{"compound": "Al5As2GaP4", "space_group": "P3m1", "system": "point defect Va_P⁰ (site 4 of 4), 36 atoms per supercell, pure elements as reference", "method": "PBEsol", "E_f [eV]": 4.00}